Relaxed structures from a DFT study of N on O's site next to Zr on Hf's site in HfO2 (P21/c); on the O site with 3 Hf at a mean 2.08 Å

They can include metastable forms, forms that only their symmetry keeps from distorting, and reference structures, such as a clean host or a free molecule. Many lattices were held, and may come from another functional. Learned potentials proposed many of the starting structures, and made any amorphous part.

A supercell with the defect (47 Hf, 1 N, 95 O and 1 Zr atoms, net moment 1 μB), relaxed in HSE06:
144
Lattice="-4.2489 10.3633 -5.2169 4.2489 10.3633 5.2169 11.0918 -5.1816 -5.2374" pbc="T T T"
Hf 7.689 5.355 -8.908
O 6.159 6.512 -7.947
O 6.63 3.822 -7.715
O 6.654 9.022 -7.727
O 8.477 0.864 -7.039
O 3.362 6.043 -7.027
O 8.443 6.01 -6.999
O 8.484 11.228 -7.043
Hf 5.088 10.143 -6.757
Hf 5.077 4.96 -6.745
Hf 7.307 2.367 -6.308
Hf 2.197 7.555 -6.306
Hf 7.305 7.55 -6.31
O 9.026 -1.722 -6.036
O 9.033 3.445 -6.045
O 3.911 3.453 -6.025
O -1.198 8.637 -6.023
O 3.914 8.639 -6.032
O 9.028 8.634 -6.039
O 10.82 -3.937 -5.341
O 5.74 1.254 -5.337
O 10.857 1.251 -5.349
O 0.628 6.44 -5.332
O 5.736 6.434 -5.338
O 10.852 6.437 -5.346
O 0.627 11.627 -5.329
O 5.74 11.617 -5.343
O 10.851 11.611 -5.349
O 6.221 3.924 -5.113
O 1.108 9.112 -5.108
O 6.219 9.106 -5.115
O 8.049 1.722 -4.423
O 2.935 6.91 -4.422
O 8.041 6.914 -4.416
N -2.15 12.075 -4.374
O 2.934 12.09 -4.42
O 8.043 12.079 -4.43
Hf 9.766 -2.382 -4.152
Hf 9.769 2.806 -4.153
Hf 4.653 2.807 -4.138
Hf -0.463 7.992 -4.136
Hf 4.654 7.989 -4.143
Hf 9.765 7.987 -4.148
Hf -0.394 13.206 -4.132
Hf 4.657 13.169 -4.144
Hf 9.754 13.156 -4.149
Hf 6.878 0.214 -3.7
Hf 11.989 0.212 -3.71
Hf 1.761 5.403 -3.697
Hf 6.878 5.396 -3.705
Hf 11.988 5.396 -3.711
Hf 1.766 10.581 -3.688
Hf 6.872 10.575 -3.7
Hf 11.986 10.576 -3.71
Hf 6.875 15.759 -3.703
O 8.596 -0.87 -3.426
O 3.485 4.324 -3.427
O 8.599 4.316 -3.432
O -1.642 9.505 -3.42
O 3.483 9.495 -3.416
O 8.594 9.496 -3.424
O 3.491 14.682 -3.42
O 8.593 14.674 -3.424
O 5.31 1.333 -2.725
O 10.425 1.332 -2.739
O 0.191 6.525 -2.722
O 5.316 6.522 -2.732
O 10.421 6.514 -2.737
O 0.22 11.71 -2.708
O 5.309 11.697 -2.73
O 10.419 11.688 -2.736
O 5.311 16.881 -2.729
O 5.792 -1.336 -2.504
O 5.792 3.846 -2.512
O 10.902 3.843 -2.514
O 0.664 3.873 -2.515
O 0.669 9.034 -2.5
O 5.79 9.029 -2.502
O 10.9 9.024 -2.511
O 0.691 14.226 -2.493
O 5.792 14.207 -2.503
O 2.508 0.854 -1.782
O 7.618 0.865 -1.815
O 7.615 6.044 -1.811
O 12.725 6.049 -1.825
O 2.506 6.062 -1.817
O 2.515 11.235 -1.805
O 7.615 11.231 -1.813
O 2.51 16.419 -1.808
Hf 4.234 -0.221 -1.525
Hf -0.896 4.966 -1.526
Hf 4.232 4.981 -1.541
Hf 9.337 4.966 -1.54
Hf 4.224 10.147 -1.528
Hf 9.335 10.148 -1.538
Hf -0.902 10.154 -1.527
Hf -0.892 15.324 -1.523
Hf 4.226 15.329 -1.531
Zr 1.344 2.381 -1.104
Hf 6.451 2.378 -1.095
Hf 11.553 2.371 -1.101
Hf 1.327 7.559 -1.086
Hf 6.448 7.559 -1.092
Hf 11.556 7.555 -1.098
Hf 1.333 12.736 -1.079
Hf 6.441 12.736 -1.087
Hf 1.329 17.918 -1.082
O 3.082 3.481 -0.819
O 8.174 3.451 -0.82
O 13.269 3.456 -0.82
O 3.047 8.645 -0.802
O 8.164 8.642 -0.812
O 3.051 13.825 -0.806
O 4.879 6.449 -0.117
O 9.987 6.437 -0.126
O 4.879 11.618 -0.117
O 0.244 3.921 0.122
O 10.473 3.925 0.1
O 5.402 3.951 0.092
O 0.241 9.107 0.112
O 5.359 9.11 0.113
O 10.471 9.108 0.101
O 0.241 14.286 0.114
O 5.358 14.29 0.104
O 0.232 19.452 0.116
O 2.073 6.896 0.8
O 7.19 6.914 0.797
O 12.29 6.905 0.792
O 2.073 12.082 0.802
O 7.178 12.087 0.811
O 2.067 17.267 0.806
Hf 3.787 7.987 1.081
Hf 8.909 7.992 1.075
Hf 3.79 13.173 1.078
Hf 6.026 5.412 1.521
Hf 6.01 10.571 1.524
O 2.613 4.293 1.804
O 2.613 9.491 1.808
O 7.734 9.497 1.804
O 2.607 14.671 1.806
O 4.445 6.517 2.495
O 4.444 11.694 2.486
O 4.924 9.03 2.724
Hf 3.35 10.146 3.696
